Calculated properties

Cu3FeRh4O9 (space group P-6m2, #187)
functional: r2SCAN+U, by a search for non-collinear orders
net magnetic moment (non-collinear calculation): 0.00 μB per formula unit

AlCr3S4 (space group Pm-3m, #221)
functional: LDA, by a search for non-collinear orders
net magnetic moment (non-collinear calculation): 0.00 μB per formula unit

Fe2O3 (space group C2/m)
functional: r2SCAN+U, by a search for non-collinear orders
net magnetic moment (non-collinear calculation): 1.44 μB per formula unit

Ca4Y2Mn3Al9 (space group P-3m1, #164)
functional: r2SCAN, by a search for non-collinear orders
net magnetic moment (non-collinear calculation): 0.00 μB per formula unit